Compound	Symmetry	Theory	Result
LaCo4B	P6/mmm	DFT (PBE)	ρ 8.20 g/cm³; ΔE vs. competing phases 26 meV atom⁻¹; cohesive energy 5.30 eV per atom; total density of states (TDOS) at E_F 1.09 per eV per atom
Co2Ga2Se2S3	C2	r2SCAN meta-GGA	atomic volume 21.3 Å³ per atom